First-principles data

[SevenNet-0 (machine-learned potential)] WVSi2C4 in P3m1: elastic constant C11 = 277.8 GPa, elastic constant C12 = 139.4 GPa, elastic constant C13 = 186.6 GPa, elastic constant C33 = 383.6 GPa, elastic constant C44 = -8.52 GPa